Ir(111) with one fcc-bound O atom per four top-layer Ir atoms (2×2 periodicity), surface Ir atom (bonded to 9 Ir, and to F of the adsorbate; 1.2 Å below the adsorbate-free surface's top heavy atom; one of 2 alike) beside intact adsorbed WF6, adsorbed at an areal density of 0.98/nm²
functional: r²SCAN ΔSCF on r²SCAN+rVV10 geometries
remark: its lab check passed, but had no case like this; partly dissociated, with a bond stretched by over 18%; a bond of the surface opens
Ir 4f7/2 core-level binding energy relative to EF (calibrated against one experimental peak): 60.63 eV
Ir 4f7/2 BE shift from the substrate signal: -0.18 eV
initial-state contribution to the Ir 4f7/2 core-level shift relative to the substrate peak: -0.20 eV
final-state term of ΔEB(Ir 4f7/2) relative to the substrate peak: 0.02 eV